DFT results

Task: estimate the r2SCAN+rVV10 result for a (001)-oriented SrTiO₃/SrZrO₃ perovskite superlattice (1 and 3 cation planes in turn, stress-free, space group Pc, pseudocubic axes a ≤ b) (remark: not checked against measurements; the cell is polar, so this may be a frozen ferroelectric's response; omits the quantum motion that keeps real SrTiO3 non-polar).
Answer: point-charge polarization with formal ionic charges 7.3 μC cm⁻²

Task: estimate the LDA result for Nd/Al co-doped CaTiO₃ perovskite (4 Nd replacing Ca and 4 Al replacing Ti per 8 f.u.) (one quasi-random cell, stress-free, space group P1, pseudocubic axes a ≤ b ≤ c) (remark: not checked against measurements; the perovskite cell's tilts and polarity may come from its cation order; the cell is polar, so this may be a frozen ferroelectric's response; includes local shifts around the defects).
Answer: point-charge polarization with formal ionic charges 2.0 μC cm⁻²

Q: What does PBEsol give for perovskite-type CaTiO₃ co-doped on the Ti sublattice with 1 Sc and 1 Ta per 8 formula units (lowest arrangement found, stress-free, space group P1, pseudocubic axes a ≤ b ≤ c) (remark: not checked against measurements; functionals disagree on how polar it is; the cell is polar, so this may be a frozen ferroelectric's response; includes local shifts around the defects)?
A: The point-charge polarization with formal ionic charges is 8.6 μC cm⁻².

Task: estimate the r2SCAN+rVV10 result for a (001) superlattice of perovskite SrTiO3 and CaTiO3 (3 and 1 cation planes in turn, stress-free, space group Pmc21, pseudocubic axes a ≤ b) (remark: not checked against measurements; the cell is polar, so this may be a frozen ferroelectric's response; omits the quantum motion that keeps real SrTiO3 non-polar).
Answer: point-charge polarization with formal ionic charges 9.4 μC cm⁻²

Q: What does r2SCAN+rVV10 give for Ruddlesden-Popper Sr₄Ti₃O₁₀ with 1 La_Sr + 1 Na_Sr in a supercell of 2 formula units (lowest arrangement found, stress-free, space group P1, the ideal Ruddlesden-Popper cell's axes a ≤ b) (remark: not checked against measurements; the Ruddlesden-Popper cell can't hold tilts that may lower it; the cell is polar, so this may be a frozen ferroelectric's response; includes local shifts around the defects)?
A: The point-charge polarization with formal ionic charges is 3.8 μC cm⁻².

Q: What does LDA give for La/Ga co-doped BaTiO₃ perovskite (2 La replacing Ba and 2 Ga replacing Ti per 8 f.u.) (one quasi-random cell, stress-free, space group Cm, pseudocubic axes a ≤ b ≤ c) (remark: not checked against measurements; the cell is polar, so this may be a frozen ferroelectric's response; includes local shifts around the defects)?
A: The point-charge polarization with formal ionic charges is 8.7 μC cm⁻².

Q: What does LDA give for SrZrO₃ perovskite with 1 Sr on Zr sites and 1 oxygen vacancy per 8 f.u. (lowest arrangement found, stress-free, space group P1, pseudocubic axes a ≤ b ≤ c) (remark: not checked against measurements; the cell is polar, so this may be a frozen ferroelectric's response; includes local shifts around the defects)?
A: The point-charge polarization with formal ionic charges is 12.6 μC cm⁻².

Task: estimate the r2SCAN+rVV10 result for perovskite BaTiO3 with 1 Sr for Ba and 1 Zr for Ti in 8 formula units (one quasi-random cell, stress-free, space group R3m, pseudocubic axes a ≤ b ≤ c) (remark: not checked against measurements; the cell is polar, so this may be a frozen ferroelectric's response; includes local shifts around the defects).
Answer: point-charge polarization with formal ionic charges 21.3 μC cm⁻²